DFT results

We ran r²SCAN+rVV10 on SnSi2S6 [Ibam] (spin-restricted) and found that its atomic volume is 26.1 Å^3/atom.
We ran r²SCANh on ordered AgZr0.5Ti0.5NS [Pm] and found that its atomic volume is 16.2 Å^3/atom.
We ran DFT (r2SCAN) on Mn6Nb6Ge4BAs [P-62m] and found that its atomic volume is 14.8 Å^3/atom.
When ZrOTe [P4/nmm] is calculated with r²SCAN+rVV10, the atomic volume is 19.9 Å^3/atom.
When V3SrSi2 [Cmcm] is calculated with DFT (r2SCAN), the atomic volume is 18.6 Å^3/atom.
When Zn3O4Se2Te [P2_13] is calculated with r²SCAN+rVV10, the atomic volume is 19.6 Å^3/atom.
When Co2Fe2VO10P [C2] is calculated with r²SCAN+U, the atomic volume is 11.5 Å^3/atom.
When Ni24Mn3Si5 [Pm-3m] is calculated with DFT (r2SCAN), the atomic volume is 10.7 Å^3/atom.